Formula  Space group  System  Method  Remark  Result
ZnTiSb2O6  R3  (0001) slab  band alignment in G0W0 (on r2SCAN's bands)  -  ionisation energy by G0W0 at the most stable face 6.26 eV; electron affinity by G0W0 2.19 eV
Ca2GaON  P4/nmm  (001) surface  r2SCAN  -  surface energy 0.85 J/m2
Zn3S2Cl2  Cm  -  r2SCAN  -  net moment 0.00 μB/atom
AuThNTe  P4/nmm  -  r2SCAN+rVV10  -  theoretical band gap 0.91 eV
GaSe:Mg ([Mg] = 10^18.5 cm⁻³, growth temperature 900 °C, anion share 0.7)  -  -  Ours   (r2SCAN)  -  log10 of the holes per cm³ 17.67; acceptor level 0.142 eV; log10 of the compensating charge per cm³ 17.04; supersaturation 0.477 eV
YZrTe  P4/nmm  -  PBE  -  energy of formation -0.84 eV/atom
NaLiHf2Ge2  P-4m2  (001) slab  PBE  -  work function 2.59 eV
Sr center in 5-nm-thick Ga19In17N36  -  -  HSE06 with charge correction, with the valence edge from PBE+U shifted to HSE06  -  level above the valence edge 0.7970 eV
Na2CdCl4  Pbam  ion: Na, by: vacancy  the learned potential PET-MAD (on structures that it relaxed and DFT didn't)  -  migration barrier for Na by vacancies, by a learned potential 0.21 eV; migration barrier for Na by vacancies in all three directions, by a learned potential 0.60 eV
4H-SiC, doped with 10^17.58 cm⁻³ Al, grown at 1400 °C with anion share 1 and 10^−1 bar of hydrogen, annealed at 1400 °C  -  -  HSE06 defect energies in mass action  hydrogen from H2 or its compound with the anion, whichever gives it the lower chemical potential; an upper limit  log10 of the compensating charge per cm³ 12
Zr3Nb2Ga3B  P63/mcm  (11-20) slab  r2SCAN  -  surface energy 1.95 J/m2
MgO: MgO with 2 B and 1 C added, and 1 Mg removed, in charge state −2, structure 0fda15  -  -  Ours   (PBEsol)  -  energy from the start -0.17 eV
Cs2Ba2Mg3(CO3)6  R-3  -  HSE06+D3  -  volume 13.3 Å³/atom
CsLiIr4Ge4  P4/mmm  -  PBE  -  net moment 0.00 μB/atom
KNa3WO5  P-1  -  r2SCAN  -  density 4.74 g/cm³; energy above competing phases 21 meV/atom; cohesive energy 4.77 eV/atom
Sc3Pd  Pnma  -  r2SCAN  -  net moment 0.00 μB/atom